Calculated properties

Formula	Case	Functional	Remark	Result
interstitial H in a stack of orthorhombic Hf0.5Zr0.5O2 between TiN(111) electrodes	8.0 Å from the electrode's outer plane at interface 1, in the orthorhombic Hf0.5Zr0.5O2, 6.3×10¹³ per cm²	LAK	one site in one model	defect-induced gain in Bader electrons of the electrode 0.11; Bader partial charge of H -0.59 e
gaseous GaMe2(NHtBu)	name: (tert-butylamido)dimethylgallium	ωB97X-D3(BJ)	-	q_Hirshfeld(Ga) 0.50 e; Hirshfeld partial charge on each Me ligand -0.16 e; Hirshfeld charge on the tert-butylamido ligand -0.17 e